Within binary-encounter-Bethe (BEB) theory on G0W0 levels//ωB97X-D3(BJ), gaseous RuF2Cl (name: chlorodifluororuthenium) (remark: not checked against measurements) is found to have a Maxwellian EII rate coefficient at kT_e = 2 eV of 1.6e-16 m³/s, a Maxwellian EII rate coefficient at kT_e = 3 eV of 1.5e-15 m³/s, a Maxwellian EII rate coefficient at kT_e = 5 eV of 1.1e-14 m³/s and a Maxwellian EII rate coefficient at kT_e = 10 eV of 6.5e-14 m³/s.
Within CCSD(T)//ωB97X-D3(BJ), the gas-phase dissociative ionization e⁻ + WMe6 → WMe5 + CH3⁺ + 2 e⁻ (remark: not checked against measurements) is found to have a thermochemical threshold at 0 K of 11.38 eV.
Within a mean-field microkinetic model on r2SCAN+rVV10//rev-vdW-DF2 (worse than guessing on published processes), thermal ALD of Co on Co(0001) from Co(iPr-amd)2, then chd (doses: 10 Pa for 2 s then 100 Pa for 10 s, with 5 s purges, chd: 1,3-cyclohexadiene, iPr-amd: N,N'-diisopropylacetamidinate) (remark: this model missed its lab check; the precursor already loosens a ligand as it lands; the model has no sink for the precursor's carbon, so any that stays limits growth; the precursor may be bound too weakly, as this method favours another spin; saturation is unsure, as dense layers rebuild the surface; no growth of Co, with solid C favoured; that may be false, as this functional puts deposition too far uphill) is found to have a net growth per cycle of cobalt at a deposition temperature of 100 °C of 0.00 atoms/nm² and a net growth per cycle of cobalt at a deposition temperature of 200 °C of 0.00 atoms/nm².
Within GGA-PBEsol, the band of the N-H stretch of NH bonded to two Si (2 modes per cell) at the reacting site after the step N-H* + Hf(NMe2)4 → N-Hf(NMe2)3* + HNMe2 on β-Si3N4(10-10) with 4.5 NH2/nm² and 4.5 NH/nm² (1.3 nm² cell) (remark: not checked against measurements; the product may have lower forms; rough, from few k-points) is found to have an infrared intensity per cell, sum of the two in-plane polarizations of 12 km/mol.
A Zn atom (bonded to 3 O and 1 H; to 4 O without the defect; 1.72 Å from the defect) at an O vacancy holding one H (charge +1; as H on metal; the missing O was bonded to 1 Ga and 3 Zn; nearest metals Ga at 1.7 Å, Zn at 2.0 Å, Zn at 2.3 Å, Zn at 2.4 Å and Zn at 3.4 Å) in amorphous gallium zinc oxide with an atomic Ga:Zn ratio of 1:5 was studied in r²SCAN (remark: such values missed their lab check; a learned potential made the glass), where its QCC C_Q for Zn-67 equals -17.5 MHz and its EFG tensor asymmetry equals 0.63.
Within r²SCAN, an O atom (bonded to 2 In and 1 Zn; 2.74 Å from the defect) at an O vacancy (charge +2; the missing O was bonded to 2 Ga and 1 Zn; nearest metals Zn at 2.1 Å, Ga at 2.4 Å, Zn at 2.9 Å, Ga at 2.9 Å and In at 3.1 Å) in amorphous InGaZnO4 (remark: not checked against measurements; a learned potential made the glass; without the cell's charged background, about 0.2 eV higher per unit of positive charge; with the core hole its sign may differ) is found to have an O 1s XPS binding energy shift (initial-state approximation) referenced to the mean of all O sites in the defect-free film of -0.62 eV and an initial-state O 1s core-level binding energy shift relative to the same atom in the defect-free structure of 0.44 eV.
Within optB86b-vdW, a PtSSe/PtS2 van der Waals bilayer in AbC AbC stacking, upper PtSSe layer with S facing PtS2, Se facing vacuum and Pt in between (sites lettered from the bottom, anions in capitals, strained to a common lattice) (remark: not checked against measurements) is found to have a valence band maximum with respect to the top-surface vacuum level of -4.996 eV and an energy of the conduction band bottom with the top-side vacuum level set to zero of -4.382 eV.
EtOH adsorbed on hydroxylated monoclinic ZrO2(-111), with 2.3 terminal OH, 2.3 bridging OH and 2.3 H2O per nm² (coverage 0.75 per nm², intact) was studied in rev-vdW-DF2//r2SCAN+rVV10 (remark: not checked against measurements), where its adsorbate binding energy E_b (more negative = stronger binding) equals -1.05 eV.
Within r2SCAN+rVV10//rev-vdW-DF2, adsorbed AlHI2 → adsorbed AlI2 + adsorbed H on η2-CuAl(001) with Al/Cu termination, lattice axes labelled so that b < c < a (remark: the same calculation in rev-vdW-DF2 missed its lab check) is found to have an activation energy (E_a) relative to the adsorbed reactant state of 0.60 eV and a transition-state energy relative to the gas-phase reactant of -1.86 eV.
Within r²SCAN, Si diffusion along the coincidence interface of Ir(111) with Si-terminated 3C-SiC(111) (matched at 4:3 surface cells, rotated by 30°, SiC strained by 1.9% and 1.9%) (remark: this method missed its lab check; an idealized interface) is found to have a diffusion barrier of the Si_IrV_Ir pair along [-101] of 2.01 eV, a diffusion barrier of the Si_IrV_Ir pair along [1-21] of 2.01 eV, an E_m^[-101] (Si interstitial/interstitialcy) of 1.59 eV and an E_m^[1-21] (Si interstitial/interstitialcy) of 1.59 eV.
Vacancy-mediated migration of germanium in IrO2 (iridium oxide) (P4_2/mnm, no. 136) (on Ir's site, paired with a vacancy of Ir) was studied in optB86b-vdW on r2SCAN geometries (remark: not checked against measurements), where its impurity–vacancy binding energy (positive if attractive) equals 0.00 eV.
Vacancy-mediated migration of bismuth in HfN (hafnium nitride) (Fm-3m, no. 225) (on N's site, paired with a vacancy of N) was studied in r²SCAN, where its net Bader charge of the Bi atom in the transition state equals -1.38 e, its Bi magnetic moment at the saddle point equals 0 μ_B, its transition-state relaxation volume equals 34.1 Å^3, its minimum Bi-Hf distance at the transition state equals 2.54 angstrom and its minimum Bi-N distance at the transition state equals 2.95 angstrom.
Al substituting for Co at the Σ9 (221)[1-10] symmetric tilt grain boundary in fluorite CoSi2 (2.36 solute atoms per nm²) was studied in LAK + Landauer transport (remark: the same calculation in r2SCAN missed its lab check on pure metals' clean boundaries; may not be converged), where its solute-induced increase in specific grain boundary resistance equals -0.030 fΩ m², its ASR (area-specific resistance) equals 2.03 fΩ m², its average reflection probability R equals 62.1 % and its G/A (Landauer) equals 0.3060 ×10¹⁵ S/m².
a single W adatom on Cu(100) with Zn in a quarter of its top layer was studied in transition-state theory on r2SCAN+rVV10 (remark: not checked against measurements; the adatom is metastable, as it's lower once it enters or rearranges the surface; functionals disagree on its spin; the added element's arrangement is assumed; the prefactor is assumed, and may be tenfold off), where its Γ_ex per path for adatom exchange with a surface atom at 25 °C equals 1500 s⁻¹, its Γ_ex per path for adatom exchange with a surface atom at 100 °C equals 110000 s⁻¹, its Γ_ex per path for adatom exchange with a surface atom at 250 °C equals 1.4e+07 s⁻¹ and its Γ_ex per path for adatom exchange with a surface atom at 400 °C equals 2.1e+08 s⁻¹.
a single Co atom adsorbed at an A-type, square-microfaceted step of Pd(111) was studied in r2SCAN+rVV10 (remark: this method missed its lab check on barriers; the adatom is metastable, as it's lower once it enters or rearranges the surface; the slab's magnetism may be an artefact), where its energy barrier for adatom hops across the upper terrace equals 0.118 eV, its step-edge diffusion barrier (hopping along the step's foot) equals 0.505 eV, its step-descent barrier by hopping, from the upper step edge equals 0.548 eV, its step-edge (Ehrlich–Schwoebel) barrier for interlayer hopping, descent saddle minus terrace saddle equals 0.564 eV, its E_a for step descent by exchange (initial state at the upper step edge) equals 0.160 eV and its ESB for descent by exchange (descent transition state relative to terrace transition state) equals 0.176 eV.
A sulfur dopant on an oxygen site in ordered Hf0.5Zr0.5O2 (Pc, no. 7) (polar orthorhombic phase, Hf and Zr in alternate (001) planes, charge -1, spin 1/2, on the O site with 1 Hf and 2 Zr at a mean 2.11 Å, about C1 symmetry, nucleus: Zr with 6 O at 2.10 to 2.38 Å and 1 S at 2.37 Å, with the most spin) was studied in PBEsol on HSE06 geometries (remark: not checked against measurements), where its ⁹¹Zr quadrupole coupling constant C_Q equals -45.1 MHz.
A Zn atom (bonded to 4 O; 3.88 Å from the defect) at interstitial H (charge -1; as H on metal; nearest metals Ga at 1.6 Å, Zn at 2.9 Å, Zn at 3.1 Å, Ga at 3.2 Å and Zn at 3.4 Å) in amorphous gallium zinc oxide with an atomic Ga:Zn ratio of 1:2 was studied in HSE06 on r2SCAN geometries (remark: such values missed their lab check; a learned potential made the glass; usually not the lowest form at this charge), where its QCC C_Q for Zn-67 equals 17.8 MHz.
A molybdenum dopant on a silicon site in 4H-silicon carbide (4H polytype, charge -1, spin 3/2, on the quasi-cubic site of Si, about Cs symmetry, nucleus: Mo with 4 C at 2.05 to 2.09 Å, part of the defect and with the most spin) was studied in DD-PBE0 on HSE06 geometries, where its spin-up minus spin-down electron count in the atom's Voronoi cell equals 1.872 electrons.
The reaction Si-O + CH3OH → Si-OCH3 + H-O of one molecule with one Si-O bond in non-crystalline silicon oxycarbide containing 9 atom % C but no H (simulation cell Si42C10O64) (at one 1.63 Å bond picked as typical, with the attacked Si bonded to 4 O, and the leaving O to 2 Si at an angle of 134° to the bond) was studied in transition-state theory on r2SCAN+rVV10 (remark: not checked against measurements; the glass is a bond-switching model; no tunnelling or back reaction), where its common logarithm of the preexponential factor A in s⁻¹ (T = 900 °C, zero-point contribution included) equals 11.8.
Within r2SCAN+rVV10, wurtzite AlN with Y on 33.3% of the cation sites ((0001) film at +3% biaxial strain, one quasi-random Al32Y16N48 cell, uniform polarization reversal through the layered hexagonal structure) (remark: not checked against measurements) is found to have an activation barrier for ferroelectric switching of 192.4 meV per formula unit and an E_reversed − E_initial (dopants fixed in place) of 0.7 meV per formula unit.
Within r2SCAN+rVV10, ZrCl4 on unpassivated Ge(111) (2×2) with adatoms and rest atoms (coverage 0.60 per nm², intact) is found to have a q_ads (Bader, net) of -0.21 e and a VL shift upon adsorption of 0.73 eV.
A surface Mo atom (bonded to 10 Mo, and to Mo of the adsorbate; 0.1 Å above the adsorbate-free surface's top heavy atom) beside intact adsorbed Mo(C6H6)2 on bare Mo(110) (coverage 0.89 per nm²) was studied in PBEsol ΔSCF on r2SCAN+rVV10 geometries (remark: its lab check passed, but had no case like this; partly dissociated, with a bond stretched by over 18%), where its binding energy of the Mo 3d5/2 photoemission line (zero at the Fermi level, calibrated using one measured line) equals 227.70 eV and its Mo 3d5/2 relative binding energy (substrate line set to zero) equals -0.19 eV.
Within HSE06 ΔSCF, a Si atom (bonded to 3 Si at 2.35 to 2.45 Å; 0.0 Å from the defect's centre; 0.5 Å into the Si from the interface) at a Si dangling bond (backed by three Si) (charge -1; 0.5 Å into the Si from the interface) in a stack of Si(001) with an overlayer of SiO2 (remark: atoms' shifts narrowly missed their lab check; one small model of the interface; the frozen core made Si's shifts 12% too large in test molecules) is found to have a change in the same atom's Si 2p binding energy on introducing the defect of -1.52 eV.
Within r2SCAN ΔSCF on r2SCAN+rVV10 geometries, a C atom (in CH3; bonded to 3 H, and to Ge of the surface) of reacted AlMe2(OiPr) (split into C4H10AlClO (with Cl from the slab, with no bond to the surface) and CH3 (on Ge)) on chlorine-passivated Si0.5Ge0.5(100)-2×1 surface (one Cl on each dimer atom) (coverage 0.82 per nm²) (remark: its lab check passed, but had no case like this; one random arrangement of the alloy; other products may be lower) is found to have a C 1s BE (vs. E_vac of the adsorbate-free surface, one-point calibration to experiment) of 289.51 eV.